First-principles data

Calculations on tetragonal Cu2LiAsS4 in I-42m, tetragonal (bands: hse06, direction: fastest, kelvin: 300, field: 100, length: 50) with ensemble Monte Carlo (on r2SCAN's valleys corrected by HSE06) yield a MC-simulated electron mobility μ_n along the applied field of 35 cm² V⁻¹ s⁻¹.